Simulation summary

Compound	Space group	System	Theory	Remark	Result
Au<sub>5</sub>Ag<sub>2</sub>Cu	I4/mmm, #139	-	GGA-PBEsol	-	atomic volume 16.2 A^3/atom
Zn5S2Se3	Cm	Fe substituting for Zn (site 3 of 3), 1 in 15	r²SCAN	-	total magnetic moment per cell 4 Bohr magnetons; maximum atom-resolved spin moment 3.391 Bohr magnetons
FePtCo<sub>2</sub>Mn<sub>8</sub>	Pm, #6	-	r²SCAN	doubtful	atomic volume 14.1 A^3/atom
SrAg3Ga	I4mm	-	MACE-MPA-0 (machine-learned potential)	doubtful: it relaxed to a cell whose proportions differ from the given one's by over 8%	bulk modulus 45 GPa
WMoS<sub>3</sub>Se	Imm2, #44	-	r2SCAN+rVV10	-	theoretical max. energy gap near E<sub>F</sub> 0.738 eV; theoretical highest occupied to lowest unoccupied eigenvalue gap 0.738 eV
SrCaPtAu	-	slab cut parallel to the (110) plane, t ≈ 8 Å, outermost Au atoms replaced with Cu	LDA	doubtful: the k-mesh, or the interpolation on it, may be too coarse	WF 2.52 eV
PtAu<sub>3</sub>(110)	Pmmm, #47	7.0 Å thick film	HSE	doubtful	density of states within about 0.2 eV of the Fermi energy 0.314 states/eV per atom
Sc<sub>2</sub>Ni<sub>4</sub>GaGe<sub>3</sub>	P-4m2, #115	-	r2SCAN+SOC	-	density of states within about 0.4 eV of the Fermi energy 0.578 states/eV per atom
MgCd<sub>2</sub>HgTe<sub>4</sub>	P3m1, #156	neutral Vac<sub>Te</sub> (next to 1 Hg and 3 Mg), 32-atom simulation cell	r²SCAN	-	theoretical max. energy gap near E<sub>F</sub> 1.003 eV; theoretical highest occupied to lowest unoccupied eigenvalue gap 1.003 eV
HgSbAs	P3m1, #156	-	GGA-PBEsol	doubtful	density of states within about 0.4 eV of the Fermi energy 0.317 states/eV per atom
BaCu2O2	I41/amd	Cs substituting for Ba, 1 in 6	LDA+U	-	total magnetic moment per cell 1 Bohr magnetons; maximum atom-resolved spin moment 0.143 Bohr magnetons
CaY<sub>2</sub>Pd	P4/mmm, #123	neutral Vac<sub>Pd</sub>, 32-atom simulation cell	r²SCAN	-	density of states within about 0.4 eV of the Fermi energy 1.002 states/eV per atom
Yb<sub>2</sub>Au<sub>3</sub>Sn<sub>2</sub>	C2/m, #12	-	SOGGA	-	density of states within about 0.4 eV of the Fermi energy 0.337 states/eV per atom
Sc6MoAs2	P-62m	(10-10) surface, 18.8 Å film	r²SCAN	-	density of states within about 0.2 eV of the Fermi energy 0.702 states/eV per atom
LaScP(100)	I4/mmm, #139	6.3 Å thick film	GGA-PBEsol	-	density of states within about 0.2 eV of the Fermi energy 1.198 states/eV per atom
Na<sub>2</sub>ZrF<sub>6</sub>	P-31m, #162	neutral Zr<sub>Na</sub>, pure-element reservoirs, 27-atom supercell	GAM	doubtful: it includes the strain energy of another functional's geometry	formation energy E<sub>f</sub> 4.84 eV